Task: estimate the hybrid DFT (HSE06) result for H interstitial close to the Si(110)/SiO₂ interface (4.4 Å into the amorphous SiO2 from interface 1, bonded to 1 O at charge +1, bonded to 1 Si at charge -1) (remark: one site in one model; its rebonding leaves an atom further out short of a bond; its depth differs with its charge; this method missed its lab check).
Answer: (+1/-1) charge transition level above the Si VBM 0.58 eV, (+1/-1) charge transition level below the CBM of Si 0.54 eV, Et − Ev (+1/-1), a-SiO₂ 4.12 eV and (+1/-1) charge transition level below the CBM of amorphous SiO₂ 3.35 eV

Task: estimate the hybrid DFT (HSE06) result for Ge_i near the HfO₂/SiO₂/Si₀.₇₅Ge₀.₂₅(001) interface (Si₀.₇₅Ge₀.₂₅ strained to Si) (0.3 Å into the Si0.75Ge0.25 from interface 4, the lower (001) face of Si0.75Ge0.25 against SiO2, bonded to 3 Ge + 2 Si at charge +2, bonded to 1 Ge + 1 H + 1 Si at charge -1, Fermi level at the VBM of Si0.75Ge0.25, against Ge) (remark: one site in one model; the defect moves or rebonds away from this site; not checked against measurements).
Answer: formation energy, charge state 0 2.13 eV and formation energy, charge state -1 3.57 eV

Q: What does RPBE give for a single germanium atom on the (0001) face of hafnium (remark: not checked against measurements; the slab's magnetism may be an artefact)?
A: The adatom adsorption energy, E_ads = E(slab+atom) − E(slab) − E(atom) is -4.148 eV.

Task: estimate the r2SCAN+rVV10 result for the Ruddlesden-Popper phase Sr₄Ti₃O₁₀ with 4 Pb substituted for Sr in a cell of 2 formula units (lowest arrangement found, stress-free, space group P1) (remark: not checked against measurements; its symmetry isn't settled).
Answer: ECoN(Sr) 11.7, largest deviation of Sr from its ideal lattice site 0.15 Å, average Ti–ligand bond length 1.937 Å, minimum bond length around Ti 1.799 Å, ECoN(Ti) 5.5 and largest deviation of Ti from its ideal lattice site 0.19 Å

Q: What does rev-vdW-DF2 give for the reaction IrF* → Ir* + F* on Ir(100)?
A: The Ir-F bond length in the transition state (breaking bond) is 2.73 Å, the magnitude of the imaginary vibrational wavenumber at the saddle point, slab kept rigid is 108 cm⁻¹, the Bader charge on the adsorbate in the transition state (net) is -0.57 e and the ZPE correction to the forward barrier is -0.02 eV.

Task: estimate the RPBE ΔSCF on r2SCAN+rVV10 geometries result for a Pt atom (bonded to 4 C, and to Ta of the surface) of intact adsorbed Pt(MeCp)Me3 on bare cubic TaN(100), distorted (coverage 0.65 per nm²) (remark: its lab check passed, but had no case like this; the thin slab distorts; the surface is metastable, as it has a lower form; partly dissociated, with a bond stretched by over 18%; the slab is probably too thin, so it may be 0.4 eV off; its calibration, in a metal, may not carry over; less sure for a transition metal in a compound).
Answer: BE(Pt 4f7/2) relative to the Fermi edge with single-line experimental calibration 72.88 eV

Task: estimate the DFT (r2SCAN) result for a-In-W-Zn-O (In:W:Zn = 3:1:2) containing an H_i defect (charge -1, as a hydroxyl whose O is bonded to In at 2.12 Å, In at 2.13 Å, with the next O 1.82 Å from H) (remark: a learned potential made the glass; this method's wavenumbers just missed their lab check).
Answer: ω(O-H), harmonic stretch 3295 cm⁻¹, R_O-H 0.987 Å and Bader charge of H 0.61 e

Task: estimate the r2SCAN on HSE06 geometries result for a pair made of an O vacancy defect and a W-for-Hf substitution in baddeleyite-type hafnia (charge +1, spin 1/2, on the O site with 4 Hf at a mean 2.20 Å, about C1 symmetry, nucleus: W with 6 O at 1.94 to 2.21 Å, part of the defect and with the most spin) (remark: transition-metal guests' couplings missed their lab check; the orbital term is left out, and may be large; the isotropic part lacks core polarization; in a test radical the isotropic part was over 25% off the all-electron value).
Answer: axial hyperfine parameter b for ¹⁸³W (with A∥ = a + 2b) -27.5 MHz

Task: estimate the LDA on r2SCAN+rVV10 geometries result for (0001)-oriented wurtzite AlN between shorted (111)-oriented platinum electrodes (8 cation planes thick, fcc Pt strained to fit the film, abrupt single-domain model, with 1/3 N removed and 1/3 O added for each outermost cation at its top interface, polarized away from the top interface) (remark: not checked against measurements; an electrode reconstructed).
Answer: internal electric field along the film normal (positive along the polarization) 0.5 MV/cm

Q: What does r2SCAN with HSE06 band edges + a polaron self-interaction correction give for a Mg-for-Si substitution in zircon (ZrSiO₄) (remark: the host's gap may be too narrow; the carriers probably lie mostly on the host's atoms)?
A: The (−/2−) thermodynamic transition level above the valence band edge is 1.69 eV and the (−/2−) thermodynamic transition level below the conduction band edge is 4.75 eV.

Q: What does transition-state theory on RPBE//r2SCAN+rVV10 give for the etch step (*Si)2SiBr2 + H2O(g) → (*Si)SiBr2(OH) + *SiH (H2O breaking the Si-Si back bond; once the site has reacted with 1 Br2) on Si(100)(2×1) with two Br atoms per dimer (one on each Si) (1.18 nm² cell) (remark: r2SCAN+rVV10 missed its lab check on barriers; includes the strain of a crowded layer; one ligand starts as a bridge to another atom; other bonds change too)?
A: The log10 of the elementary-step rate per free surface site in s⁻¹ from the gas at p = 1 Torr and T = 25 °C is -15.4, the log10 of the elementary-step rate per free surface site in s⁻¹ from the gas at p = 1 Torr and T = 250 °C is -8.4 and the log10 of the elementary-step rate per free surface site in s⁻¹ from the gas at p = 1 Torr and T = 600 °C is -4.5.

Task: estimate the PBE0-D3(BJ)/SMD//B3LYP-D4 result for aqueous Ge–Ge hydrolysis of the germanium model cluster GeH₂(GeH₃)–GeH₃ (6 further explicit waters, in pure water, direct path with no adduct) (remark: this method missed its lab check).
Answer: Gibbs free energy of the reactant complex relative to the separated reactants at 25 °C 16.6 kJ/mol, Gibbs free energy of the intermediate (bond cleaved, new group on the central atom) relative to the separated reactants at 25 °C 153.7 kJ/mol and Gibbs free energy of the product complex relative to the separated reactants at 25 °C 46.9 kJ/mol